DFT results

crystal & case & theory & remark & result \\
\hline
Mg substituting for Al at the (211) twin boundary in θ-CuAl2 & one solute atom per 0.74 nm² & RPBE & not checked against measurements & energy of the solute at its most stable segregation site minus that on a substitutional site in bulk CuAl$_2$ -0.29 eV \\
H-terminated Si(111) (one H per surface Si atom) & one impact of a neutral 25 eV Ar atom, normal incidence, aimed 0.1 Å from the highest Si atom, on a line passing 0.10 Å from an H 1.5 Å above the top and 0.10 Å from an Si at the top, slab at 0 K, depths below the host's highest atom, negative above it & r²SCAN molecular dynamics & one trajectory, not a mean & instantaneous separation r between the projectile and its nearest neighbour at 35.1 fs 1.99 Å; instantaneous separation r between the projectile and its nearest neighbour at 46.7 fs 2.07 Å; instantaneous separation r between the projectile and its nearest neighbour at 112.8 fs 3.17 Å; instantaneous separation r between the projectile and its nearest neighbour at 195.2 fs 2.96 Å; instantaneous separation r between the projectile and its nearest neighbour at 273.1 fs 3.30 Å; instantaneous separation r between the projectile and its nearest neighbour at 308.8 fs 3.83 Å \\
gas-phase dissociative ionization e⁻ + TeMePh → TeMe + Ph⁺ + 2 e⁻ & - & B2GP-PLYP-D3(BJ)//ωB97X-D3(BJ) & not checked against measurements & thermodynamic energy threshold E$_{thr}$ at 0 K 10.89 eV \\
amorphous In-Ga-Zn oxide (In:Ga:Zn = 4:1:1) & In atom (bonded to 5 O; to 6 O without the defect; 2.31 Å from the defect) at an O vacancy (charge 0; the missing O was bonded to 3 In and 2 Zn; nearest metals In at 1.5 Å, In at 2.3 Å, In at 2.4 Å, Zn at 2.4 Å and Zn at 2.5 Å) & LAK on r²SCAN geometries & such values missed their lab check, which had only other elements; a learned potential made the glass; the sign means little, as η is near 1 & nuclear quadrupole interaction constant C_Q(¹¹⁵In) -156 MHz \\